We ran PET-OMAD-S+D3(BJ) (machine-learned potential) on ordered Hg<sub>0.5</sub>Zn<sub>0.5</sub>S [P2] and found that its E<sub>form</sub> is -0.45 eV/atom.
We ran DFT-LDA on AlB2-type zirconium diboride and found that its E<sub>form</sub> is -1.10 eV/atom. In experiments on ZrB2 (P6/mmm), the formation enthalpy is -73.8 kcal/mol (298 K).